Computed values

Crystal, Symmetry, Case, Method, Remark, Result, experiment
Ca3Al3N5, "P-1, triclinic", -, r2SCAN, -, lattice thermal conductivity in its best direction at 300 K by the Boltzmann equation in r2SCAN 6.54 W/(m K); rise in the lattice thermal conductivity in r2SCAN at 300 K with one isotope of each element 0.52 %, -
Mn3Pd7, C2/m, (201) surface, r2SCAN+rVV10, -, surface energy 2.06 J/m², -
GdCu2O4, C2/c, -, Boltzmann equation in the hybrid HSE06, without scattering by spins, ratio of the best direction's lattice thermal conductivity to the worst's at 300 K by the Boltzmann equation in HSE06 1.26; lattice thermal conductivity in its worst direction at 300 K by the Boltzmann equation in HSE06 11.84 W/(m K); mean lattice thermal conductivity in HSE06 at 300 K 13.85 W/(m K), -
V6FeGe, "Pm-3, cubic", -, r2SCAN, -, energy of formation -0.21 eV per atom, -
Sr3Ga4O9, "Cmm2, orthorhombic", -, r2SCAN0, -, "electronic permittivity 3.00; lowest optical vibration at Γ 56 cm⁻¹; highest vibration at Γ, with the longitudinal shift 806 cm⁻¹", -
YCo5, "P6/mmm, hexagonal", (10-11) slab, r2SCAN, -, surface energy 2.14 J/m², -
aluminum monosulfide, "R3m, rhombohedral", -, r2SCAN+D4, -, lattice thermal conductivity in its best direction at 300 K by the Boltzmann equation in r2SCAN 61.98 W/(m K), -
zinc-blende CoO, F-43m, -, "HSE06, on the structure from r2SCAN+U, of the electrons alone, at long wavelengths", -, refractive index in HSE06 2.111; birefringence in HSE06 0.000, CoO (Fm-3m): refractive index = 2.3 (at 589 nm)
BiPtSe, "P2_13, cubic", -, PBEsol, -, resistivity at 300 K 43.1 μΩ cm, -
In2SnSe, I-42d, -, "HSE06 with spin-orbit coupling where it matters, averaged at 300 K, over all directions", -, mean hole mass in HSE06 0.60 mₑ, -
CdZnTe2, I-42d, -, r2SCANh, -, computed band gap 1.94 eV, -
Tl2CeSe3, P21/m, (10-1) surface, r2SCAN+rVV10, -, surface energy 0.26 J/m², -
CdGaSbS, "R3m, rhombohedral", "temperature: 300, bands: hse06, carriers: electrons, doping: 18", phonons at Γ and the response to a field (r2SCAN), -, "static permittivity, as AMSET was given it 12.5; polar phonon's effective energy 30 meV", -
Ge5Te6, "R-3m, rhombohedral", (01-18) slab, r2SCAN, perhaps lowered by a distortion, surface energy 0.17 J/m², -
HfTe, P-6m2, -, r2SCAN, -, shear modulus 61 GPa; Young's modulus 153 GPa, -
Tl3SiTe3, "P-1, triclinic", -, r2SCAN, -, volume 35.1 Å³ per atom, -